DFT results

| crystal | system | functional | remark | result |
|---|---|---|---|---|
| amorphous 3:1:1 indium-gallium-zinc oxide | random O atom, non-defective | r²SCAN with a full core hole | such values missed their lab check; a learned potential made the glass | lowest of 64 site-resolved oxygen K-edge absorption centroids (taken from 528 to 548 eV, spectra broadened by 1 eV and calibrated to the experimental ZnO peak) 537.89 eV; center of gravity of the O K-edge absorption spectrum between 528 and 548 eV (broadened by 1 eV, calibrated against the measured peak of ZnO, highest of 64 sites) 539.01 eV; 1-sigma spread of the intensity-weighted mean energy of the O K-edge absorption over 64 sites 0.23 eV; site-averaged O K-edge NEXAFS centroid for the 15 atoms with a first coordination shell of 2 In and 1 Ga (528–548 eV window, 1 eV broadening, calibrated to the experimental peak position of ZnO) 538.39 eV; E_centroid (O K-edge XAS, 528–548 eV, 1 eV broadening, calibrated to expt. ZnO peak, avg. of the 7 sites bonded to 2 In + 1 Ga + 1 Zn) 538.57 eV; site-averaged O K-edge NEXAFS centroid for the 5 atoms with a first coordination shell of 2 In and 2 Zn (528–548 eV window, 1 eV broadening, calibrated to the experimental peak position of ZnO) 538.42 eV |
| a-InGaZnO4 cooled at a rate of 270 × 10¹² K/s | O atom (of those within 4 Å) whose 1s level changes most at an O vacancy (charge +2) | LAK with a full core hole on r²SCAN geometries | such values missed their lab check; a learned potential made the glass; some sites aren't minima in HSE06; some sites include a lasting rearrangement of the glass | site-averaged O K-edge NEXAFS centroid for the 4 atoms with a first coordination shell of 2 In and 1 Ga (528–548 eV window, 1 eV broadening, calibrated to the experimental peak position of ZnO) 538.40 eV; site-averaged O K-edge NEXAFS centroid for the 3 atoms with a first coordination shell of 2 In and 2 Zn (528–548 eV window, 1 eV broadening, calibrated to the experimental peak position of ZnO) 538.36 eV; site-averaged O K-edge NEXAFS centroid for the 6 atoms with a first coordination shell of 1 In and 2 Ga (528–548 eV window, 1 eV broadening, calibrated to the experimental peak position of ZnO) 538.44 eV; E_centroid (O K-edge XAS, 528–548 eV, 1 eV broadening, calibrated to expt. ZnO peak, avg. of the 5 sites bonded to 1 In + 1 Ga + 2 Zn) 538.43 eV; O K-edge XAS onset shift vs. the same atom without the defect (mean of 34 sites) -0.15 eV; O K-edge XANES onset shift vs. the same atom without the defect (min of 34 sites) -1.46 eV |